crystal  symmetry  functional  crystal density [g cm⁻³]  energy above the convex hull of competing phases [meV atom⁻¹]  atomization energy per atom [eV atom⁻¹]  density of states at the Fermi level [per eV per atom]
L12 Pt3Zn  Pm-3m  r²SCAN  18.28  -5  4.99  0.91